Computed values

We ran HSE06 ΔSCF on r2SCAN+rVV10 geometries on an N atom (in C4H10N; bonded to 2 C, and to Hf of the surface) of the adsorbed product of the step SiH2(NEt2)2 → SiH2(NEt2)* + NEt2* on HfO₂(1̄11) (monoclinic, clean surface) (coverage = 0.76/nm2) (remark: its lab check passed, but had no case like this; the product may have lower forms) and found that its N 1s core ionization energy (relative to the vacuum level of the surface with no adsorbate, calibrated using one experimental peak) is 401.94 eV.
We ran PBEsol on HSE06 geometries on Si_Ga-Fe_Ga in GaN (q = +1, S = 5/2, approximately C1 symmetry) and found that its total iron spin population is 3.83 electrons, its total gallium spin population is 0.16 electrons, its total nitrogen spin population is 0.99 electrons and its total silicon spin population is 0.01 electrons.
When Ag on In's site in bixbyite In2O3 (Ia-3) (charge -1, spin 1/2, on the In site with 6 O at a mean 2.19 Å, about C2 symmetry, nucleus: O with 1 Ag at 2.12 Å and 3 In at 2.15 to 2.20 Å, 2.12 Å from the atom with the most spin, mean of 2 alike) is calculated with HSE06, the smallest-magnitude principal value of the ¹⁷O hyperfine tensor is -38.5 MHz, the principal component of A(¹⁷O) with the second-largest magnitude is -38.6 MHz, the oxygen-17 hyperfine interaction tensor eigenvalue farthest from zero is -107 MHz and the core contribution to the ¹⁷O Fermi contact term is 19.2 MHz.
We ran r2SCAN on HSE06 geometries on Ti_Mg-Ga_Mg in MgO (Q = -1, S = 1, pseudo-C2v symmetry) and found that its total gallium spin population is -0.01 electrons, its total magnesium spin population is 0.08 electrons, its total oxygen spin population is 0.25 electrons and its total titanium spin population is 1.68 electrons.
We ran transition-state theory with Eckart tunneling on ωB97M-V//ωB97X-D3(BJ) on gas-phase ligand exchange between WOF₄ and SiCl(CH₃)₃ to form WOClF₃ and SiF(CH₃)₃ (remark: not checked against measurements) and found that its log10(k∞/k_coll) at 100 °C is -13.5, its log10(k∞/k_coll) at 200 °C is -11.9, its log10(k∞/k_coll) at 300 °C is -10.8 and its log10(k∞/k_coll) at 400 °C is -10.1.
We ran DD-PBE0 on HSE06 geometries on Ti_Hf-La_Hf in hafnon (HfSiO₄) (charge +1, spin 1, about C1 symmetry, nucleus: O with 1 Si at 1.65 Å and 1 Hf at 2.08 Å, 7.05 Å from the atom with the most spin) and found that its isotropic ¹⁷O hyperfine constant A_iso is -29.5 MHz, its ¹⁷O anisotropic HFCC A_aniso (A∥ = A_iso + 2A_aniso) is -45.2 MHz, its oxygen-17 quadrupole coupling constant (QCC) is -9.16 MHz and its net spin within the atom's Voronoi cell is 0.550 electrons.
When co-substituted antipolar Pbca-ZrO₂ with Y at a cation fraction of 6.25% and H at an anion fraction of 3.12% (0 GPa, Zr₃₀Y₂O₆₂H₂ quasirandom supercell, single configuration) is calculated with r2SCAN (remark: not checked against measurements), the computed band gap Eg (counting any defect levels) is 4.28 eV.
We ran r2SCAN on Ru substituted on the Al sublattice at the Al-terminated θ-CuAl₂(001) ‖ O-terminated α-quartz SiO₂(0001) coincidence interface (1.08 nm² of interface per solute atom, surface cell ratio 3:5, relative rotation 15°, residual SiO₂ strain 3.5% / -0.4%) (remark: not checked against measurements; an idealized interface, with no sites tried inside the SiO2; the partner has distorted; a lower, rearranged form isn't counted; may depend strongly on the coverage; the conductor would break within itself first; the fracture surfaces are metastable; the bare oxygen-rich face may have a lower form) and found that its surface segregation energy of a substitutional solute from bulk CuAl₂ onto the CuAl₂ fracture surface (< 0 when bound) is -0.37 eV.